Calculated properties

* ZnInGaO4 (R3m), Pb on Ga's site, ordered model, charge +1, no free-carrier scattering, 1e20 defects/cm³, averaged over directions: HSE06 (partly with r2SCAN force constants) + T-matrix and Boltzmann transport (remark: the same calculation in r2SCAN missed its lab check on dopants that give free carriers; the defect's scattering is probably a little low; the real, disordered material conducts heat much less well) κL (300 K, boundary MFP 20 nm) 4.95 W/m·K, κL (300 K, boundary MFP 100 nm) 8.09 W/m·K, κL (300 K, boundary MFP 1000 nm) 13.0 W/m·K
* wurtzite AlN (No. 186), point defect As_Al, defect charge -1, spin moment 1 μB, scattering by free carriers excluded, direction-averaged: HSE06 (partly with r2SCAN force constants) + T-matrix and Boltzmann transport (remark: the same calculation in r2SCAN missed its lab check on dopants that give free carriers; the defect's scattering is probably a little low; leaves out scattering by the defect's spin or reorientation; from a small supercell, whose images affect the defect strongly) 300 K lattice thermal conductivity at a defect density of 1E17 cm-3 338 W/m·K, lattice thermal conductivity (LTC) with 1 × 10^18 defects/cm^3 at T = 300 K 321 W/m·K, phonon thermal conductivity at 300 K and a defect density of 1 × 10¹⁹ cm⁻³ 239 W/m·K, κL at 300 K with 1 × 10²⁰ defects/cm³ 104 W/m·K
* 3C-SiC (F-43m), Sn on C's site, charge +3, 3 unpaired electrons, no free-carrier scattering, 1e20 defects/cm³: r2SCAN + T-matrix and Boltzmann transport (remark: this method missed its lab check on dopants that give free carriers; the defect's scattering is probably a little low; leaves out scattering by the defect's spin or reorientation; may not be converged in the phonon mesh) κ_lat at 300 K with the defect modeled as a pure force-constant perturbation 254 W/m·K
* diamond (C), point defect Bi_C, neutral charge state with 1 unpaired electron: r2SCAN + T-matrix and Boltzmann transport (remark: this method missed its lab check; leaves out scattering by the defect's spin or reorientation) 300 K lattice thermal conductivity at a defect density of 1E17 cm-3 2300 W/m·K, lattice thermal conductivity (LTC) with 1 × 10^18 defects/cm^3 at T = 300 K 2090 W/m·K, phonon thermal conductivity at 300 K and a defect density of 1 × 10¹⁹ cm⁻³ 1320 W/m·K, κL at 300 K with 1 × 10²⁰ defects/cm³ 352 W/m·K
* zinc-blende AlP, point defect Bᵢ, defect charge +1, concentration 1e20 cm⁻³, carrier-phonon scattering not included: HSE06 (partly with r2SCAN force constants) + T-matrix and Boltzmann transport (remark: the same calculation in r2SCAN missed its lab check on dopants that give free carriers; the defect's scattering is probably a little low; from a small supercell, whose images affect the defect strongly) lattice thermal conductivity at 300 K with defect scattering from force-constant changes only (defect mass neglected) 49.0 W/m·K
* β-Si₃N₄ (No. 176), point defect Znᵢ, defect charge q = 0, n_def = 1 × 10^20 cm^-3, orientation-averaged: PBEsol (partly with r2SCAN force constants) + T-matrix and Boltzmann transport (remark: the same calculation in r2SCAN missed its lab check; this method makes the pure crystal's conductivity far too high; rough, as an atom is too loosely held to be harmonic) lattice thermal conductivity at 300 K with defect scattering from force-constant changes only (defect mass neglected) 103 W/m·K
* β-Ga₂O₃, point defect Si_O, 3-coordinated O site next to two Ga_tet, uncharged, Si off-site in the optimized geometry, [defect] = 1x10^20 cm^-3, orientational average: PBEsol (partly with r2SCAN force constants) + T-matrix and Boltzmann transport (remark: the same calculation in r2SCAN missed its lab check) κL (300 K, boundary MFP 20 nm) 4.66 W/m·K, κL (300 K, boundary MFP 100 nm) 7.12 W/m·K, κL (300 K, boundary MFP 1000 nm) 10.7 W/m·K
* ZnTe (F-43m), interstitial H, charge -1, no free-carrier scattering: r2SCAN + T-matrix and Boltzmann transport (remark: this method missed its lab check on dopants that give free carriers; the defect's scattering is probably a little low; rough, as an atom is too loosely held to be harmonic) 300 K lattice thermal conductivity at a defect density of 1E17 cm-3 17.9 W/m·K, lattice thermal conductivity (LTC) with 1 × 10^18 defects/cm^3 at T = 300 K 16.8 W/m·K, phonon thermal conductivity at 300 K and a defect density of 1 × 10¹⁹ cm⁻³ 13.3 W/m·K, κL at 300 K with 1 × 10²⁰ defects/cm³ 7.12 W/m·K, phonon heat conductivity for 1 × 10²¹ defects per cubic centimeter at 300 K 2.48 W/m·K
* zinc-blende GeSi (No. 216), point defect S_Ge, ordered structure, neutral charge state, defect concentration 1×10²⁰ cm⁻³: HSE06 (partly with r2SCAN force constants) + T-matrix and Boltzmann transport (remark: the same calculation in r2SCAN missed its lab check; rough, as its electronic state depends on the k-points; the real, disordered material conducts heat much less well; rough, as a distortion around the defect is nearly unstable; the force constants are rough) κL (300 K, boundary MFP 20 nm) 7.12 W/m·K, κL (300 K, boundary MFP 100 nm) 12.1 W/m·K, κL (300 K, boundary MFP 1000 nm) 15.7 W/m·K
* zinc-blende InAs (F-43m), Mn on In's site, charge -1, 5 unpaired electrons, no free-carrier scattering, 1e20 defects/cm³: HSE06 (partly with r2SCAN force constants) + T-matrix and Boltzmann transport (remark: the same calculation in r2SCAN missed its lab check on dopants that give free carriers; leaves out scattering by the defect's spin or reorientation; the change in the bonds probably reaches beyond the atoms calculated) lattice thermal conductivity at 300 K with defect scattering from the mass difference only 23.7 W/m·K
* alpha-Al2O3 (R-3c), C on Al's site, charge -1, no free-carrier scattering, 1e20 defects/cm³, averaged over directions: r2SCAN + T-matrix and Boltzmann transport (remark: this method missed its lab check on dopants that give free carriers; the defect's scattering is probably a little low) κL (300 K, boundary MFP 20 nm) 10.6 W/m·K, κL (300 K, boundary MFP 100 nm) 16.8 W/m·K, κL (300 K, boundary MFP 1000 nm) 24.8 W/m·K
* sphalerite ZnSe, point defect P_Se, charge state -1, free-carrier scattering neglected: PBEsol (partly with r2SCAN force constants) + T-matrix and Boltzmann transport (remark: the same calculation in r2SCAN missed its lab check on dopants that give free carriers; the defect's scattering is probably a little low) 300 K lattice thermal conductivity at a defect density of 1E17 cm-3 18.2 W/m·K, lattice thermal conductivity (LTC) with 1 × 10^18 defects/cm^3 at T = 300 K 18.1 W/m·K, phonon thermal conductivity at 300 K and a defect density of 1 × 10¹⁹ cm⁻³ 17.9 W/m·K, κL at 300 K with 1 × 10²⁰ defects/cm³ 16.4 W/m·K, phonon heat conductivity for 1 × 10²¹ defects per cubic centimeter at 300 K 11.2 W/m·K